The (111) facet of fcc Ag (11.7 Å thick layer) was studied in PBEsol, where its ⟨d_NN⟩ equals 2.867 Å, its slab thickness between the outermost nuclei equals 9.376 Å and its minimum nearest-neighbour distance equals 2.867 Å. The (11-20) surface of GaAlAs2 (space group R3m) (8.0 Å film) was studied in r2SCAN, where its ⟨d_NN⟩ equals 2.432 Å, its slab thickness between the outermost nuclei equals 6.510 Å and its minimum nearest-neighbour distance equals 2.419 Å. The (10-10) surface of ZrN (space group P63/mmc) (8.2 Å film) was studied in PBEsol, where its ⟨d_NN⟩ equals 2.230 Å, its slab thickness between the outermost nuclei equals 6.700 Å and its minimum nearest-neighbour distance equals 2.170 Å. Within PBEsol, the (11-20) surface of Cu2GaAl2 (space group P3m1) (8.2 Å film) is found to have a ⟨d_NN⟩ of 2.474 Å, a slab thickness between the outermost nuclei of 6.562 Å and a minimum nearest-neighbour distance of 2.453 Å. The (100) facet of orthorhombic Zn5S4Se (space group Imm2) (5.7 Å thick layer) was studied in r2SCAN, where its ⟨d_NN⟩ equals 2.288 Å, its slab thickness between the outermost nuclei equals 4.298 Å and its minimum nearest-neighbour distance equals 2.252 Å. The (010) facet of monoclinic KEuAu2Al2 (space group Cm) (7.3 Å thick layer) was studied in PBE, where its ⟨d_NN⟩ equals 2.802 Å, its slab thickness between the outermost nuclei equals 6.603 Å and its minimum nearest-neighbour distance equals 2.541 Å. Within PBEsol, the (11-20) surface of Cd3SSe2 (space group P-3m1) (7.9 Å film) is found to have a ⟨d_NN⟩ of 2.568 Å, a slab thickness between the outermost nuclei of 6.810 Å and a minimum nearest-neighbour distance of 2.484 Å. Within PBEsol, the (010) facet of orthorhombic MgSiN2 (space group Pna2_1) (9.7 Å thick layer) is found to have a ⟨d_NN⟩ of 1.793 Å, a slab thickness between the outermost nuclei of 8.457 Å and a minimum nearest-neighbour distance of 1.644 Å. Within PBE+D3(BJ), a freestanding sheet of monoclinic TaVO5 (space group P2_1/m) (1-layer slab) is found to have a ⟨d_NN⟩ of 1.794 Å, a separation of the outermost nuclei along the surface normal of 7.258 Å, an a-axis length of 3.748 Å and a unit-cell parameter b of 6.444 Å. The (101) facet of CuAl2-type Ta2Ni (3.8 Å thick layer) was studied in PBE, where its ⟨d_NN⟩ equals 2.520 Å, its slab thickness between the outermost nuclei equals 2.189 Å and its minimum nearest-neighbour distance equals 2.486 Å. The (100) surface of MnP-type NiSi (space group Pnma) (7.7 Å film) was studied in PBEsol, where its ⟨d_NN⟩ equals 2.262 Å, its slab thickness between the outermost nuclei equals 6.753 Å and its minimum nearest-neighbour distance equals 2.227 Å. A freestanding sheet of monoclinic MoReS4 (space group Cm) (thickness of 2 layers) was studied in PBE+D3(BJ), where its ⟨d_NN⟩ equals 2.386 Å, its separation of the outermost nuclei along the surface normal equals 9.323 Å and its average layer-to-layer distance equals 6.029 Å. The (010) facet of orthorhombic PdS2 (space group Pbca) (5.6 Å thick layer) was studied in PBEsol, where its ⟨d_NN⟩ equals 2.157 Å, its slab thickness between the outermost nuclei equals 4.249 Å and its minimum nearest-neighbour distance equals 2.099 Å. The (100) facet of tetragonal YVO4 (space group I4_1/amd) (10.7 Å thick layer) was studied in PBEsol, where its ⟨d_NN⟩ equals 1.794 Å, its slab thickness between the outermost nuclei equals 9.603 Å and its minimum nearest-neighbour distance equals 1.661 Å. The (110) facet of orthorhombic ZrTiSi4 (space group F222) (8.5 Å thick layer) was studied in PBEsol, where its ⟨d_NN⟩ equals 2.539 Å, its slab thickness between the outermost nuclei equals 7.584 Å and its minimum nearest-neighbour distance equals 2.458 Å. A freestanding sheet of orthorhombic PbSe (space group Cmcm) (thickness of 3 layers) was studied in rev-vdW-DF2, where its ⟨d_NN⟩ equals 2.834 Å, its separation of the outermost nuclei along the surface normal equals 14.88 Å and its average layer-to-layer distance equals 6.018 Å. The (10-10) facet of hexagonal LiZnSb (space group P6_3mc) (3.9 Å thick layer) was studied in PBE, where its ⟨d_NN⟩ equals 2.598 Å, its slab thickness between the outermost nuclei equals 3.577 Å and its minimum nearest-neighbour distance equals 2.543 Å. The (110) facet of chalcopyrite CuInSe2 (4.1 Å thick layer) was studied in PBEsol, where its ⟨d_NN⟩ equals 2.421 Å, its slab thickness between the outermost nuclei equals 2.692 Å and its minimum nearest-neighbour distance equals 2.318 Å. The (110) facet of tetragonal Zr2PtCu (space group P4/mmm) (4.7 Å thick layer) was studied in PBEsol, where its ⟨d_NN⟩ equals 2.670 Å, its slab thickness between the outermost nuclei equals 2.484 Å and its minimum nearest-neighbour distance equals 2.658 Å. The (11-20) surface of MnFeSe2 (space group P-3m1) (7.6 Å film) was studied in PBE, where its ⟨d_NN⟩ equals 2.472 Å, its slab thickness between the outermost nuclei equals 6.373 Å and its minimum nearest-neighbour distance equals 2.401 Å. Within r2SCAN, the (11-20) facet of trigonal SbPbAsO6 (space group P312) (5.2 Å thick layer) is found to have a ⟨d_NN⟩ of 1.857 Å, a slab thickness between the outermost nuclei of 4.188 Å and a minimum nearest-neighbour distance of 1.662 Å. Within r2SCAN+D3(BJ), a sheet of ZrSn2S6 (space group C2/m) (1 layer) is found to have a ⟨d_NN⟩ of 2.561 Å, a separation of the outermost nuclei along the surface normal of 2.951 Å, an a-axis length of 3.659 Å and a unit-cell parameter b of 19.13 Å. The (11-20) facet of trigonal Ti2VCN2 (space group P3m1) (7.4 Å thick layer) was studied in PBEsol, where its ⟨d_NN⟩ equals 1.969 Å, its slab thickness between the outermost nuclei equals 5.991 Å and its minimum nearest-neighbour distance equals 1.885 Å. Within PBE, the (11-20) facet of rhombohedral PbSnSTe (space group R3m) (8.8 Å thick layer) is found to have a ⟨d_NN⟩ of 2.768 Å, a slab thickness between the outermost nuclei of 6.892 Å and a minimum nearest-neighbour distance of 2.632 Å.